Computed values

We ran DFT-r2SCAN on α-CaZn2(PO4)2 and found that its formation energy is -2.49 eV per atom.
We ran DFT-HSE06 on BaCaTi2O6 [I4mm, No. 107] and found that its formation energy is -3.21 eV per atom.
We ran HSEsol on In2TeSe [R3m, No. 160] and found that its formation energy is -0.51 eV per atom.
When NaTlNiF6 [P-31c, No. 163] is calculated with DFT-HSE06, the formation energy is -2.30 eV per atom.
We ran r2SCAN+D4 on ZrSe5 [Cmcm] and found that its formation energy is -0.79 eV per atom.
We ran DFT-r2SCAN on InSn4Te5 [I4/m, No. 87] and found that its formation energy is -0.28 eV per atom.
We ran DFT-r2SCAN on Mg3InN [Pm-3m, No. 221] and found that its formation energy is -0.43 eV per atom.
We ran DFT-HSE06 on CuGeON [Pmc21] and found that its formation energy is -0.60 eV per atom.
When Ti3VMo [R3m, No. 160] is calculated with DFT-r2SCAN, the formation energy is -0.05 eV per atom.
When Nb9O21(AsO4) [C2] is calculated with DFT-r2SCAN, the formation energy is -2.75 eV per atom.
We ran DFT-r2SCAN on YPd2B2C [I4/mmm, No. 139] and found that its formation energy is -0.55 eV per atom.
When Sr4Zn3Ge [Pmm2, No. 25] is calculated with DFT-r2SCAN, the formation energy is -0.34 eV per atom.
When ilmenite-type MgTiO3 is calculated with DFT-r2SCAN, the formation energy is -3.26 eV per atom. Experimentally, it has a formation enthalpy of -1573.6 kJ/mol.
We ran r2SCAN+rVV10 on RbPrTe4 [P4/nbm, No. 125] and found that its formation energy is -1.15 eV per atom.
We ran DFT-r2SCAN on Ba2NiSi3 [P-62m, No. 189] and found that its formation energy is -0.55 eV per atom.
When KAg2AsO4 [I-42m, No. 121] is calculated with r2SCAN+rVV10, the formation energy is -1.18 eV per atom.
We ran r2SCAN+U on Ag2CdO4 [I41/a] and found that its formation energy is -0.55 eV per atom.
We ran r2SCAN+rVV10 on ScRh4In3 [I4/mmm, No. 139] and found that its formation energy is -0.74 eV per atom.
When ZnAlPSe [Pca21] is calculated with r2SCAN+rVV10, the formation energy is -0.77 eV per atom.
We ran DFT-r2SCAN on Tc3Al2 [P4/nmm] and found that its formation energy is -0.45 eV per atom.
We ran DFT-HSE06 on Sr3GaN3 [P63/m, No. 176] and found that its formation energy is -0.61 eV per atom.
We ran r2SCAN+rVV10 on Sc4GeTe3 [R-3m, No. 166] and found that its formation energy is -1.26 eV per atom.
We ran DFT-HSE06 on Cd2SnSiP4 [I-4, No. 82] and found that its formation energy is -0.21 eV per atom.
We ran r2SCAN+rVV10 on Lu7Ni2Te2 [Imm2, No. 44] and found that its formation energy is -0.71 eV per atom.